ZrCoBi in F-43m, (110) surface, 4.4 Å film | DFT-PBEsol | E_vac − E_CBM 3.80 eV
AlGaO3 in R-3, #148, (11-20) slab, 4.9 Å thick | DFT-PBE | E_vac − E_CBM 4.62 eV
MoW2S3Se3, 2D sheet | PBE+rVV10L (remark: doubtful) | E_vac − E_CBM 3.58 eV
c-boron arsenide, (110) slab, 8.5 Å thick | DFT-PBEsol | E_vac − E_CBM 4.84 eV
CsCl-type cesium bromide, (110) slab, 12.0 Å thick | DFT-PBE | E_vac − E_CBM 1.21 eV
MgCdSe2 in P3m1, (11-20) surface, 4.3 Å film | DFT (LDA) | E_vac − E_CBM 3.69 eV
InGaSeTe in R3m, sheet, 3 layers | PBE+D3(BJ) (remark: doubtful) | E_vac − E_CBM 4.56 eV
rutile germanium oxide in P42/mnm, #136, (100) slab, 15.6 Å thick | DFT (LDA) | E_vac − E_CBM 6.30 eV
PbSb2O6-type CaSb2O6 in P-31m, (11-20) surface, 10.5 Å film | DFT-PBE | E_vac − E_CBM 5.31 eV
ordered In0.5Ga0.25Al0.25As0.75P0.25 in Cm, #8, (010) slab, 6.2 Å thick | DFT-PBEsol | E_vac − E_CBM 4.78 eV
Ti2N2ClBr, sheet | DFT-PBEsol (remark: doubtful) | E_vac − E_CBM 5.67 eV
SnBaO2 in P21/c, #14, (010) slab, 5.5 Å thick | DFT-PBE | E_vac − E_CBM 0.35 eV
Ga3InAl2Sb6 in P31m, #157, (10-10) slab, 13.1 Å thick | DFT-HSE06 | E_vac − E_CBM 3.82 eV
Sn2MgO3 in P21/m, #11, (010) slab, 6.0 Å thick | PBE0@PBE | E_vac − E_CBM 2.62 eV
MgZnO2 in R3m, (11-20) surface, 9.8 Å film | DFT-PBE | E_vac − E_CBM 3.71 eV
ordered W0.5Mo0.5Se1.5Te0.5 in Pmn21, #31, 2D sheet, layer number N = 1 | r2SCAN+rVV10 (remark: doubtful) | E_vac − E_CBM 4.03 eV
AlB3P4, 2D sheet | DFT-PBEsol | E_vac − E_CBM 3.88 eV
HfSSe in P-3m1, #164, 2D sheet, 3-layer | DFT (LDA) (remark: doubtful) | E_vac − E_CBM 5.36 eV
BiCuSCl2 in Cmcm, #63, (100) slab, 8.0 Å thick | r2SCAN+D3(BJ) | E_vac − E_CBM 4.36 eV
Cd2MgSe3 in P63mc, #186, (10-10) slab, 3.8 Å thick | revPBE | E_vac − E_CBM 3.32 eV
4H-zinc(II) sulfide, (11-20) slab, 7.6 Å thick | DFT-PBEsol | E_vac − E_CBM 3.54 eV; vs experiment: ZnS (zincblende, F-43m): electron affinity = 3.9 eV
rock-salt barium selenide in Fm-3m, #225, (001) slab, 6.7 Å thick | PBE+D3 | E_vac − E_CBM 2.01 eV; vs experiment: BaSe (cubic, Fm-3m): electron affinity = 0.95 eV (298 K)
SnTiSe4 in Imma, #74, (110) slab, 5.2 Å thick | DFT-PBE | E_vac − E_CBM 5.08 eV
4H-tin(IV) sulfide, 2D sheet, 2-layer | PBE+D3 | E_vac − E_CBM 5.66 eV; vs experiment: SnS2 (P-3m1): electron affinity = 4.16 eV (single crystal, 300 K, slight surface contamination, possible band bending, XPS and IPES)